hybrid DFT (HSE06) predicts that PdRb2O2 [Immm] has a calculated electronic band gap of 3.0 eV.

r2SCAN+rVV10 gives Rb4At3Br [Cmmm] a calculated electronic band gap of 3.5 eV.

hybrid DFT (HSE06) gives RuSnTe [P21/c] a calculated electronic band gap of 0.6 eV.

hybrid DFT (HSE06) gives 2H-niobium(IV) sulfide a calculated electronic band gap of 0.5 eV. Experiment gives it a band gap of 0 eV (2H, a metal, no gap).

hybrid DFT (HSE06) gives Ti3Ac2K2O10 [I4/mmm] a calculated electronic band gap of 3.5 eV.

hybrid DFT (HSE06) predicts that NpAg3Cl8 [R-3m] has a calculated electronic band gap of 0.0 eV.

hybrid DFT (HSE06) gives CeNH [F-43m] a calculated electronic band gap of 2.6 eV.

hybrid DFT (HSE06) predicts that SnBi2S4 [C2/m] has a calculated electronic band gap of 0.8 eV. As measured, SnBi2S4 (hexagonal) has a band gap of 0.54 eV.

hybrid DFT (HSE06) predicts that Pm3OSF5 [Pm] (remark: 4f levels left out) has a calculated electronic band gap of 4.7 eV.

r2SCAN+rVV10 gives BiAg3Se4 [I-42m] a calculated electronic band gap of 0.0 eV.

GW (G0W0 from r2SCAN) gives strontium magnesium tetrafluoride (SrMgF4) [Cmc21] a calculated electronic band gap of 11.7 eV.

DFT (r2SCAN) gives Pd6Sr2Ge3 [P-62m] a calculated electronic band gap of 0.0 eV.

DFT (r2SCAN) predicts that GaIr2La2 [Immm] has a calculated electronic band gap of 0.0 eV.

hybrid DFT (HSE06) gives PuCe2La3N6 [C2/m] a calculated electronic band gap of 0.0 eV.

hybrid DFT (HSE06) predicts that NbAmCrSrO6 [F-43m] has a calculated electronic band gap of 0.5 eV.

hybrid DFT (HSE06) predicts that Np3Tl4LiTe8 [R-3m] has a calculated electronic band gap of 0.0 eV.